DFT results

According to PBEsol, Nb4Sn3 [I4/mmm] has an average DOS within approximately ±0.4 eV of the Fermi level of 0.570 states/eV per atom. According to r2SCAN+SOC, Sb at the Au position in Ti-Au compound TiAu4 [C2/m] (1-in-24 replacement) has an average DOS within approximately ±0.4 eV of the Fermi level of 0.626 states/eV per atom.